DFT results

With LAK, we obtain for the (101) ordered Na$_{2}$S$_{0.5}$Se$_{0.5}$ surface (space group P4/mmm) (7.7 Å thick) a calculated smallest valence-to-conduction band gap at the same k-point of 2.784 eV. Calculations on a neutral germanium vacancy (site 1 of 2) in ordered SnGe$_{1.5}$Si$_{0.5}$N$_{4}$ (space group C2) (28-site supercell) with GGA-PBE (remark: doubtful) yield a maximum local spin moment of 0.509 μB. Calculations on the (010) ordered Sc$_{0.5}$In$_{0.25}$Al$_{0.25}$N surface (space group C2/m) (7.9 Å thick) with GGA-PBE yield an electron affinity χ of 3.37 eV. With MACE-MPA-0 (machine-learned potential), we obtain for neutral gallium on the aluminum site in Ga$_{5}$AlAs$_{6}$ (space group R3) (pure-element reservoirs, 48-atom supercell) a ΔE$_{f}$ of 0.28 eV. Calculations on the (100) face of Cu1 Mg1 O2 (space group Pmn2₁) (8.3 Å film) with GGA-PBE (remark: doubtful: it includes the strain energy of another functional's geometry) yield a surface energy of 1.16 J m⁻². With GGA-PBEsol, we obtain for InGaSc$_{2}$Al$_{2}$N$_{6}$ (space group Cm) (remark: doubtful: the cell and its end members may not have kept one structure) an E$_{mix}$ (ref. InGaAl$_{4}$N$_{6}$ and InGaSc$_{4}$N$_{6}$, both Cm) of 60.06 meV/atom. Calculations on an atomically thin sheet of NbMoReS$_{6}$ (space group Cm) (1 monolayer) with GGA-PBE yield a hole conductivity effective mass (directional harmonic mean) of 3.490 mₑ. With GGA-PBE, we obtain for the (010) α-gallium surface (15.3 Å thick) an electronic density of states near the Fermi level (within about 0.2 eV) of 0.475 states/eV per atom. Calculations on lanthanum yttrium oxide (space group P-3m1) with LDA yield a lattice constant a of 3.752 angstrom and a cell length c of 11.67 angstrom. Calculations on the (001) ordered RuGe$_{0.5}$Si$_{0.5}$ surface (space group P2$_{1}$) (9.7 Å thick) with GGA-PBE yield a WF of 4.53 eV. With GGA-PBEsol, we obtain for a neutral indium interstitial in ordered In$_{0.25}$Ga$_{0.75}$Sb (space group P-4m2) (32-site supercell) a calculated ε(lowest unoccupied) − ε(highest occupied) of 0.000 eV. Calculations on the (010) surface of InGaAlAs3 (space group Imm2) (6.2 Å film) with GGA-PBE yield an average nearest-neighbour interatomic distance of 2.522 angstrom, an extent of the slab's atomic coordinates along the surface normal of 4.776 angstrom and a shortest interatomic distance d$_{min}$ of 2.470 angstrom.